Computed values

r2SCAN meta-GGA run on AgCuF6 [P312], neutral Ag interstitial, 24-atom cell finished: largest shift of a host atom = 0.157 Å
HSE06 hybrid DFT run on Ti4C2PSe (11-20) [#187], 4.8 Å slab finished: work function = 4.2 eV
vdW-DF-C09 run on MnNi6Zn [#187], neutral interstitial O (O(i)), supercell size: 24 atoms finished: density of states within about 0.4 eV of the Fermi level = 1.133 states/eV per atom, spin polarisation near the Fermi level = -4.91 %, net spin moment of the cell = 15.07 μB, largest spin moment on one atom = 2.878 μB
DFT-LDA run on orthorhombic CrB (100), 4.3 Å slab finished: density of states within about 0.2 eV of the Fermi level = 1.064 states/eV per atom
rev-vdW-DF2+SOC run on MnAlTe4 [#10], freestanding sheet, 2 monolayers finished: largest spin moment on one atom = 3.029 μB, largest orbital moment on one atom, in size = 0.095 μB
rMS-RPBEl run on Cr4InAlC2 [#187], neutral Cr-on-In antisite (CrIn), 32-atom cell, μi = μi(pure element) (remark: doubtful: it includes the strain energy of another functional's geometry) finished: formation energy = -1.1 eV
HSE06 hybrid DFT run on CoCuSn2 [#187], neutral Sn-on-Cu antisite (SnCu), 32-atom cell, μi = μi(pure element) (remark: doubtful: it includes the strain energy of another functional's geometry) finished: formation energy = 0.9 eV
DFT (PBEsol) run on Ge7S3SeTe3 [#1], substitutional Sn impurity at the Ge site (SnGe) (site 3 of 7), substituted fraction x = 1/14 finished: lattice constant a = 3.966 Å, lattice constant b = 4.247 Å, lattice constant c = 19.76 Å, mean distance from the doped site to its 6 nearest neighbours = 2.955 Å, change in volume per atom = 2.004 %